Computed values

Within r2SCAN, a copper substitutional on zinc neighboring a nitrogen substitutional on oxygen in zincite (zinc monoxide) (charge 0, Cs symmetry) is found to have a d(N–Cu) at the defect of 1.839 Å and a total spin moment m<sub>spin</sub> of 2 μ_B.